[LAK ΔSCF on r2SCAN geometries] a-InGaZnO (In:Ga:Zn = 1:1:2), Zn atom (neighbours O at 1.90, 1.96 and 2.00 Å; H at 1.64 Å; nearest metal Zn at 2.70 Å; 1.64 Å from the defect) at an O vacancy holding one H (charge -1; as H on metal; the missing O was bonded to 1 In, 1 Ga and 2 Zn; nearest metals In at 1.7 Å, In at 2.1 Å, Zn at 2.2 Å, Ga at 2.7 Å and Zn at 3.2 Å) (remark: not checked against measurements; a learned potential made the glass; metals trap two of the electrons, and in HSE06 such forms are almost never as stable as charge +1; includes a lasting rearrangement of the glass; without the cell's charged background, about 0.2 eV higher per unit of positive charge): Zn 2p core-level binding energy shift relative to the Zn average in the defect-free film = -0.31 eV
[r2SCAN+rVV10] Al single atom + V_S(top) in free-standing 1T-TiS2 monolayer, where it lands from above: QTAIM charge of Al = 1.20 e, μ_Al (Hirshfeld) = 0.00 μB, total magnetisation = 2.98 μB, minimum Al–S separation = 2.29 Å, minimum Al–Ti separation = 2.75 Å
[r2SCAN+rVV10] bare cobalt(0001), reaction Ru(EtCp)2 → C14H17Ru* + H* (by C-H scission; Ru(EtCp)2 = bis(ethylcyclopentadienyl)ruthenium) at a full inhibitor layer of aniline (bound by aniline → C6H6N* + ½ H2; 2.0 per nm²), 1.47 nm² cell (remark: the inhibitors move aside, over an unknown barrier): r‡(C–H) for the reacting atoms = 1.57 Å, r‡(H–Co) for the reacting atoms = 1.57 Å, r‡(C–Co) for the reacting atoms = 2.01 Å
[RPBE] nickel monoaluminide in Pm-3m, #221 (remark: not checked against measurements): Schottky defect formation energy per formula unit, non-interacting defects = 2.16 eV, antisite defect pair formation energy in the dilute limit, without binding energy = 2.59 eV, formation energy of an Ni Frenkel pair (isolated vacancy and interstitial) = 4.21 eV, formation energy of an Al Frenkel pair (isolated vacancy and interstitial) = 6.76 eV
[PBE0-D3(BJ)] gaseous MgCl(SH): Mg-Cl bond length (central atom to ligand) = 2.176 Å, Mg-S bond length (central atom to ligand) = 2.276 Å, q(Mg) of the central atom, IAO = 1.53 e, net Bader charge on the Mg center = 1.65 e
[dielectric-dependent range-separated hybrid r2SCAN] Al_Hf defect in a free-standing 1T-HfS2 monolayer (remark: the defect holds the carrier little better than the perfect sheet does; such values missed their lab check): transition level ε(2+/+) measured from the VBM = 0.04 eV, transition level ε(2+/+) measured down from the CBM = 3.02 eV, position of the +2/+1 defect transition level relative to E_vac = -7.46 eV
[transition-state theory on r2SCAN+rVV10] amorphous TiO2 with 4.1 OH per 100 Å² of surface, MoCl5 adsorbed on a full inhibitor layer of (dimethylamino)trimethylsilane (bound by SiMe3(NMe2) + H* → SiC3H9* + C2H7N; 3.4 per nm²), 1.46 nm² cell, gas at 10 Pa (remark: not checked against measurements; one patch of a glass that a learned potential made; with estimated vibrations): lg θeq for molecular adsorption at 400 °C, with no reactions considered = -9.6
[ωB97X-D3(BJ)] gaseous InF3⁺, doublet, cation of: indium trifluoride: zero-point energy = 0.132 eV
[r2SCAN meta-GGA] a-InGaZnO4 cooled at a rate of 270 × 10¹² K/s, In atom (bonded to 6 O; 3.59 Å from the defect) at an O vacancy (charge +2; the missing O was bonded to 1 In, 1 Ga and 2 Zn; nearest metals Zn at 1.6 Å, In at 2.3 Å, Zn at 2.3 Å, Ga at 2.7 Å and In at 3.4 Å) (remark: such values missed their lab check, which had only other elements; a learned potential made the glass): quadrupole coupling constant C_Q of ¹¹⁵In = 165 MHz, η (EFG) = 0.82
[r2SCAN+rVV10] (10-14) surface of MgCl2, reaction Mg* + 2 Cl* + 2 CF3COOH(g) → Mg vacancy + Mg(CF3COO)2(g) + 2 HCl(g) at a top Mg atom (originally bonded to 5 Cl), 1.56 nm² cell (remark: this method missed its lab check on which materials etch): overall reaction energy per removed atom = 2.86 eV
[r2SCAN meta-GGA] substitutional F on the O site in amorphous In-Zn-O (In:Zn = 1:1), charge +1, as a fluoride ion, with F bonded to Zn at 2.00 Å, In at 2.12 Å, Zn at 2.24 Å (remark: a learned potential made the glass): highest harmonic LVM wavenumber of the defect in a rigid host = 414 1/cm, Bader charge q_Bader of that F = -0.78 e
[HSE06+D3(BJ)//r2SCAN+rVV10] a single Pd adatom on monolayer h-BN, unreacted with the surface (remark: the same calculation in r2SCAN+rVV10 missed its lab check): single-atom adsorption strength relative to the gas-phase atom (higher = more strongly bound) = 0.97 eV
[transition-state theory on HSE06-D3(BJ)//r2SCAN+rVV10] Si(001)-(2×1), otherwise clean, 1 subsurface C atom under the site, reaction H* + H* → H2(g) (recombinative desorption) at the two atoms of one dimer (Si-H and Si-H), 2.36 nm² cell (remark: r2SCAN+rVV10 missed its lab check on barriers; a lower path may exist): log10 of the rate coefficient for crossing the barrier, in s⁻¹, at 400 °C = -5.5, log10 of the rate coefficient for crossing the barrier, in s⁻¹, at 600 °C = -1.1, log10 of the rate coefficient for crossing the barrier, in s⁻¹, at 800 °C = 1.6, log10 of the rate coefficient for crossing the barrier, in s⁻¹, at 1000 °C = 3.5
[PBE0-D3(BJ)//ωB97X-D3(BJ)] gas-phase dissociative ionization e⁻ + GaMe2(OiPr) → GaMe2⁺ + OiPr + 2 e⁻ (remark: not checked against measurements): reaction threshold energy from thermochemistry at 0 K = 9.85 eV
[r2SCAN+rVV10] polar orthorhombic (Pca21) ZrO2 with Cd on 3.12% of the cation sites and compensating vacancies on 1.56% of the O sites, stress-free, one quasi-random Zr31CdO63 cell, uniform polarization reversal through the tetragonal structure: transition-state cell volume normalized per cation site = 34.05 Å^3, computed band-gap energy (at the transition state) = 3.96 eV
[r2SCAN meta-GGA] monoclinic gallia, native Ga interstitial neighboring a N atom occupying an O lattice site (Ga_i–N_O), charge +2, on the Ga site with 4 O at 1.84 to 1.87 Å and the O site with 3 Ga at 1.84 to 1.94 Å, atom: O with 4 Ga at 1.89 to 2.07 Å, 2.0 Å from the defect: O Bader charge q (ground state) = -1.30 e, change in O Bader charge relative to the perfect crystal = 0.00 e